Calculated properties

PbB2S4 (I422) by TASK → harmonic average of the effective mass of holes over crystal directions 0.597 mₑ
BaCdF4 (Cmc21) by PBEsol → harmonic average of the effective mass of holes over crystal directions 2.155 mₑ, Voigt–Reuss–Hill shear modulus 17.66 GPa, E_Hill 47.22 GPa, isotropic Poisson ratio (VRH) 0.337, v_L (polycrystal) 3.678 km/s
CsBrF2 (Pnnm) by r²SCAN+D3(BJ)-ATM → harmonic average of the effective mass of holes over crystal directions 2.996 mₑ, maximum zone-centre phonon frequency ω_max of the modelled cell 449.9 cm^-1
CsSbS2 (R3m) by mTASK → harmonic average of the effective mass of holes over crystal directions 1.546 mₑ
Pb4ZnS5 (I4) by PBEsol (remark: doubtful) → harmonic average of the effective mass of holes over crystal directions 0.428 mₑ
BaCaSbBr (R-3m) by r2SCAN (remark: doubtful) → harmonic average of the effective mass of holes over crystal directions 1.993 mₑ
AgBSe2 (I-42d) by PBEsol (remark: doubtful) → harmonic average of the effective mass of holes over crystal directions 0.324 mₑ
AgZn2AlSe4 (I-42m) by PBEsol → harmonic average of the effective mass of holes over crystal directions 0.270 mₑ, Voigt–Reuss–Hill shear modulus 23.54 GPa, E_Hill 62.87 GPa, elastic constant C11 83.95 GPa, elastic constant C12 53.46 GPa, elastic constant C13 54.19 GPa
In2Te5 (C2/m) by MS0 → harmonic average of the effective mass of holes over crystal directions 0.297 mₑ
Ca2ZnNAs (P21/m) by r2SCAN → harmonic average of the effective mass of holes over crystal directions 0.246 mₑ
alpha-KHF2 (I4/mcm) by LAK (remark: doubtful) → harmonic average of the effective mass of holes over crystal directions 4.871 mₑ
Ba2ZrSnN4 (I-4) by r2SCAN → harmonic average of the effective mass of holes over crystal directions 1.003 mₑ
half-Heusler HfRhAs by SCAN → harmonic average of the effective mass of holes over crystal directions 0.230 mₑ
ordered Cs0.75K0.25HS (R3m) by r2SCAN → harmonic average of the effective mass of holes over crystal directions 1.179 mₑ, maximum zone-centre phonon frequency ω_max of the modelled cell 2664 cm^-1, enthalpy of mixing ΔH_mix from the R3m end members KHS and CsHS 17.42 meV atom⁻¹
Fr3YF6 (I4/m) by r²SCAN+D3(BJ) (remark: doubtful) → harmonic average of the effective mass of holes over crystal directions 4.299 mₑ
RbCl2F (P4/mmm) by r2SCAN (remark: doubtful) → harmonic average of the effective mass of holes over crystal directions 2.369 mₑ